Formula & Space group & Theory & Result \\
\hline
ordered Hf$_{0.5}$Zr$_{0.5}$NbSn & I4mm & PBEsol & near-Fermi-level density of states (DOS, window half-width ≈ 0.2 eV) 0.545 states/eV per atom; arithmetic mean of the Voigt and Reuss shear moduli 42.56 GPa; Hill-averaged Young's modulus 115.7 GPa; C11 158.3 GPa; C12 140.4 GPa; C13 98.58 GPa \\
ordered ScPtGa$_{1.5}$Al$_{0.5}$ & Cm & r2SCAN & near-Fermi-level density of states (DOS, window half-width ≈ 0.2 eV) 0.351 states/eV per atom \\